crystal; space group; system; functional; remark; harmonic mean of the directional hole effective masses [m_0]
α-F2Kr; -; under 0.5 GPa pressure; GLLB-SC; doubtful: the differences between the cells may be largely numerical noise or rounding; 3.956
monoclinic Ba2GaInO5; Cm, #8; (001) biaxial strain, ε = +0.5%; DFT-PBEsol; doubtful; 4.006